First-principles data

* the reaction MoH2(EtCp)2* → MoH2(EtCp)* + (EtCp)* on Mo(110) precovered with 9.1 CO per nm², 1.75 nm² cell: optB88-vdW//rev-vdW-DF2 (remark: the same calculation in rev-vdW-DF2 missed its lab check on clean surfaces' barriers; the barrier may be far too high, as the path may not begin at the reactant's lowest pose; the barrier may be far too high, as the top wasn't joined to the reactant; no saddle, as the path falls straight to the products) E_max of the proposed path vs. gas-phase reactant -2.04 eV
* the reaction SiH3OC(CH3)(CHC(CH3)(O))* → SiH2OC(CH3)(CHC(CH3)(O))* + H* on Rh(100): optB88-vdW//rev-vdW-DF2 (remark: the same calculation in rev-vdW-DF2 missed its lab check; it probably has a faster way to split; no saddle, as the path falls straight to the products; a reactant or product has no intact minimum; further bonds break past the saddle) E_max of the proposed path vs. gas-phase reactant -1.17 eV
* SiH₂Cl₂* → SiHCl₂* + H* on Br-precovered, Si-terminated TaSi₂(101̄2) (7.9 Br/nm²), 1.53 nm² cell: optB88-vdW//rev-vdW-DF2 (remark: the same calculation in rev-vdW-DF2 missed its lab check on clean surfaces' barriers; the layer has a lower arrangement that the search missed; the surface itself rearranges; the layer rearranges into a higher form than its reference, and a lower one may exist; may include a further rebuilding of the surface; the barrier may be far too high, as the top wasn't joined to the reactant; no saddle, as the path falls straight to the products) E_max of the proposed path vs. gas-phase reactant 1.36 eV
* *Ru(CO)₄ → *Ru(CO)₃ + *CO on Ru(0001) (CO precoverage 3.9 nm⁻²), 1.02 nm² cell: optB88-vdW//rev-vdW-DF2 (remark: the same calculation in rev-vdW-DF2 missed its lab check on clean surfaces' barriers; the barrier may be far too high, as the top wasn't joined to the reactant; no saddle, as the path falls straight to the products) E_max of the proposed path vs. gas-phase reactant -3.67 eV
* the reaction MoO2Cl2* → MoO2Cl* + Cl* on Si-terminated tetragonal MoSi2(112) precovered with 4.8 Cl per nm², 1.24 nm² cell: RPBE//rev-vdW-DF2 (remark: the surface itself rearranges; the layer rearranges into a higher form than its reference, and a lower one may exist; no saddle, as the path falls straight to the products; the top lies below the separated reactants or products) E_max of the proposed path vs. gas-phase reactant 0.20 eV
* bond scission in Al(C₂H₅)₃* to give Al(C₂H₅)₂* and C₂H₅* on Al-terminated Al₃Ti(110) with a pre-existing Ti adlayer of 17.9 atoms per nm², 1.4 nm² cell: optB88-vdW//rev-vdW-DF2 (remark: the same calculation in rev-vdW-DF2 missed its lab check on clean surfaces' barriers; the program warned about an electronic state; no saddle, and the path may rise further) E_max of the proposed path vs. gas-phase reactant -3.54 eV
* reaction Co(tmeda)Cl2* → Co(tmeda)Cl* + Cl* on Si-terminated CoSi2(111) precovered with 8.1 H per nm², 1.49 nm² cell, tmeda: tetramethylethylenediamine: optB88-vdW//rev-vdW-DF2 (remark: the same calculation in rev-vdW-DF2 missed its lab check on clean surfaces' barriers; the layer has a lower arrangement that the search missed; the barrier may be far too high, as the path may not begin at the reactant's lowest pose; the barrier may be far too high, as the top wasn't joined to the reactant; no saddle, as the path falls straight to the products) E_max of the proposed path vs. gas-phase reactant -2.41 eV